amorphous multicomponent oxide with In, Ga and Zn cations in a mole ratio of 1:2:1, In atom (neighbours O at 2.06, 2.11, 2.21, 2.22, 2.26 and 2.42 Å; nearest metal Ga at 3.09 Å; 4.48 Å from the defect) at an O vacancy (charge +1; the missing O was bonded to 1 In and 2 Ga; nearest metals Ga at 1.7 Å, In at 1.8 Å, Ga at 2.8 Å, Zn at 3.3 Å and Ga at 3.4 Å) by r2SCAN meta-GGA (remark: not checked against measurements; a learned potential made the glass; this method's Ga and In couplings were 30 to 70% too small in two measured radicals; the isotropic part lacks core polarization; this form is never the stable one in HSE06) → isotropic hyperfine constant A_iso of ¹¹⁵In 37.2 MHz, principal hyperfine parameter A_ii of ¹¹⁵In (smallest in magnitude) 36.5 MHz, A_mid(¹¹⁵In) (hyperfine principal value of intermediate magnitude) 36.9 MHz, A_max(¹¹⁵In) (hyperfine principal value of largest magnitude) 38.1 MHz